Within PBEsol, the (11-20) surface of Ga2AlPAs2 (P3m1) (7.9 Å film) is found to have an E<sub>surf</sub> of 0.8 J m⁻².

A (100) slab of matlockite (PbFCl) (P4/nmm, #129) (8.1 Å film) was studied in RPBE, where its conduction band minimum below the vacuum level equals 2.9 eV.

A neutral monovacancy (v<sub>Ge</sub>) in Ge (P-3m1, #164) (under +1.5% of biaxial strain in the (0001) plane, 36-atom cell) was studied in PBEsol, where its average outward breathing displacement of the defect's nearest neighbours equals -0.254 Å and its max. displacement of host atoms equals 0.453 Å.

ScInGaN3 (P3m1) was studied in PET-OMat-S+D3(BJ) (machine-learned potential) (remark: without LO-TO splitting), where its maximum zone-center phonon frequency (no LO-TO splitting) equals 615 1/cm.

Neutral Ti on the Hf site (Ti<sub>Hf</sub>) (8-fold site) in ordered Hf<sub>0.75</sub>Ti<sub>0.25</sub>O<sub>2</sub> (I-42m, #121) (24-atom cell, from the pure elements) was studied in RPBE (remark: doubtful: it includes the strain energy of another functional's geometry), where its E<sub>form</sub> equals 2.0 eV.

Within r²SCAN, a (010) slab of MoWTaP<sub>3</sub> (Amm2, #38) (8.1 Å film) is found to have a work function Φ of 4.5 eV.

Within HSE06@PBE, zinc-blende SnC (F-43m, #216) is found to have a calculated min. direct gap of 1.586 eV.

A (11-20) slab of Ga<sub>2</sub>In<sub>3</sub>PAs<sub>4</sub> (R3m, #160) (4.2 Å film) was studied in PET-OMat-S (machine-learned potential), where its E<sub>surf</sub> equals 0.4 J m⁻².

Sn substituting for Si in ThTc2Si2 (I4/mmm) (under +1.6% of biaxial strain in the (001) plane (on the ordered crystal's own axes), 1 in 10) was studied in PBEsol, where its electronic density of states near the Fermi level (within about 0.4 eV) equals 0.888 states/eV per atom.

Within PET-MAD-S 1.6 (machine-learned potential), VTi<sub>4</sub>N<sub>5</sub> (Immm, #71) is found to have a ΔH<sub>f</sub> of -1.8 eV per atom.

A neutral missing In atom (v<sub>In</sub>) (site 1 of 6) in In<sub>6</sub>PAs<sub>5</sub> (P3m1, #156) (36-atom cell) was studied in optB88-vdW, where its net spin magnetisation per cell equals 0.912 Bohr magnetons and its max. atomic spin moment m<sub>s</sub> equals 0.108 Bohr magnetons.

Within PBE+D3(BJ), Ga<sub>7</sub>AlP<sub>7</sub>Sb (Cm, #8) is found to have a hole conductivity effective mass (directional harmonic mean) of 0.245 m_e and an enthalpy of mixing ΔH<sub>mix</sub> from the Cm end members Ga<sub>8</sub>P<sub>7</sub>Sb and Al<sub>8</sub>P<sub>7</sub>Sb of 3.577 meV per atom.

A neutral missing Nb atom (v<sub>Nb</sub>) in Cr3Si-type PtNb<sub>3</sub> (32-atom cell, Nb-rich) was studied in r²SCAN, where its E<sub>form</sub> equals 2.3 eV.

Mo<sub>2</sub>W<sub>2</sub>NbTa (Amm2, #38) was studied in SevenNet-l3i5 (machine-learned potential) (remark: without LO-TO splitting), where its maximum zone-center phonon frequency (no LO-TO splitting) equals 210 1/cm.

A two-dimensional crystal of WNbS<sub>4</sub> (Cm, #8) (1 layer) was studied in optB86b-vdW (remark: doubtful: it includes the strain energy of another functional's geometry), where its ΔH<sub>f</sub> equals -1.0 eV per atom.

Within PET-OMat-S (machine-learned potential), Al<sub>2</sub>NiLi (Fm-3m, #225) is found to have a ΔH<sub>f</sub> of -0.5 eV per atom.

H4 Li4 O10 S1 Se1 (P1) was studied in MACE-MPA-0 (machine-learned potential), where its polycrystalline transverse sound velocity equals 2.858 km s⁻¹ and its Θ<sub>D</sub> (elastic) equals 418.6 K.

NbVSe<sub>5</sub> (P2/m, #10) was studied in PET-MAD-S 1.6 (machine-learned potential), where its ΔH<sub>f</sub> equals -0.4 eV per atom.

Within r²SCAN, a neutral missing Zr atom (v<sub>Zr</sub>) in NbZrCN (R3m, #160) (28-atom cell) is found to have an average outward breathing displacement of the defect's nearest neighbours of 0.064 Å and a max. displacement of host atoms of 0.173 Å.

Within PBEsol, a (010) slab of MoWGeSi<sub>3</sub> (Amm2, #38) (9.1 Å film) is found to have an E<sub>surf</sub> of 2.3 J m⁻².

A (010) slab of orthorhombic PtGe (7.5 Å film) was studied in PBE, where its work function Φ equals 4.7 eV.

TiHfSr<sub>2</sub>O<sub>6</sub> (Fm-3m, #225) was studied in SevenNet-l3i5 (machine-learned potential), where its mean atomic volume equals 13 Å^3/atom.

Within SCAN, Au4AsP5 (Cm) (remark: doubtful: it includes the strain energy of another functional's geometry) is found to have a ΔH<sub>f</sub> of -0.2 eV per atom.

GeC7 (P-43m) was studied in LAK (remark: doubtful: it includes the strain energy of another functional's geometry), where its ΔH<sub>f</sub> equals 0.7 eV per atom.

A (001) slab of ZrS<sub>2</sub> (P2<sub>1</sub>/c, #14) (6.2 Å film) was studied in HSE06@PBE, where its conduction band minimum below the vacuum level equals 4.8 eV.

Within MEAM (force field), Nb4C3 (R-3m) is found to have a mean atomic volume of 13 Å^3/atom.

A (11-20) slab of AlGa<sub>2</sub>P<sub>2</sub>Sb (P3m1, #156) (6.1 Å film) was studied in HSE06, where its IP equals 5.6 eV.

Within LDA, a two-dimensional crystal of CrPCl (P3m1, #156) (4 layers) is found to have a max. atomic spin moment m<sub>s</sub> of 2.166 Bohr magnetons.

A (110) slab of L10 CuNi (14.2 Å film) was studied in BLYP (remark: doubtful), where its electronic density of states near the Fermi level (within about 0.2 eV) equals 1.364 states/eV per atom.

Within PBE, a sheet of ZrPt2Se2S4 is found to have a m<sub>e</sub>* of 0.78 m_e.

A (0001) slab of AuMg<sub>3</sub> (P6<sub>3</sub>/mmc, #194) (4.2 Å film) was studied in PBE, where its electronic density of states near the Fermi level (within about 0.2 eV) equals 0.411 states/eV per atom.

Within PBE+D3, a sheet of CdI2-type MgI2 (P-3m1) (3 layers) is found to have a calculated min. direct gap of 3.885 eV.